First-principles data

| Crystal | Space group | System | Method | Remark | Result |
|---|---|---|---|---|---|
| SrLa3MgAlO8 | #38 | free carriers (electrons) | r²SCAN + SOC | - | Seebeck coefficient α for a doping density of 1e+18/cm³ at 600 K -521 uV/K; Seebeck coefficient α for a doping density of 1e+19/cm³ at 600 K -324 uV/K; Seebeck coefficient α for a doping density of 1e+20/cm³ at 600 K -145 uV/K; Seebeck coefficient α for a doping density of 1e+21/cm³ at 600 K -38 uV/K |
| Cd3BeS4 (cadmium beryllium sulfide) | #121 | free holes | r²SCAN + SOC | - | Seebeck coefficient α for a doping density of 1e+18/cm³ at 600 K 701 uV/K; Seebeck coefficient α for a doping density of 1e+19/cm³ at 600 K 504 uV/K; Seebeck coefficient α for a doping density of 1e+20/cm³ at 600 K 312 uV/K; Seebeck coefficient α for a doping density of 1e+21/cm³ at 600 K 148 uV/K |
| GaAl2Te3 | C2/m | electrons | HSE06 + SOC | - | Seebeck coefficient α for a doping density of 1e+18/cm³ at 600 K -633 uV/K; Seebeck coefficient α for a doping density of 1e+19/cm³ at 600 K -435 uV/K; Seebeck coefficient α for a doping density of 1e+20/cm³ at 600 K -246 uV/K; Seebeck coefficient α for a doping density of 1e+21/cm³ at 600 K -97 uV/K |
| Ca4Bi2O (calcium bismuth oxide) | #139 | free holes | r²SCAN + SOC | The undoped crystal's own electrons and holes change the coefficient by 10 μV/K or more up to 10¹⁸ per cm³ at 900 K, and the second set's often at heavier doping and lower temperature too. Those values hang on the gap, and on giving electrons and holes the same relaxation time. r2SCAN usually makes a gap too narrow. HSE06 gives these bands a gap of 0.87 eV | Seebeck coefficient α for a doping density of 1e+18/cm³ at 600 K 477 uV/K; Seebeck coefficient α for a doping density of 1e+19/cm³ at 600 K 284 uV/K; Seebeck coefficient α for a doping density of 1e+20/cm³ at 600 K 119 uV/K |